[MACE-MPA-0 (machine-learned potential)] BaSeP2O8 (C2/m, monoclinic), biaxial ε_∥ = -4.5%, (001) plane: volume = 13.7 Å³/atom
[DFT (r2SCAN)] Mg3MoN4 (Pmn21), +1.5% biaxial strain in the (010) plane: calculated smallest direct gap = 3.533 eV
[DFT-PBEsol] K2GeBr4 (I4/mmm, tetragonal): bulk modulus = 19 GPa
[GFN1-xTB (tight binding)] Ge6SiC (P3m1, trigonal), biaxial ε_∥ = -1.2%, (0001) plane: volume = 20.9 Å³/atom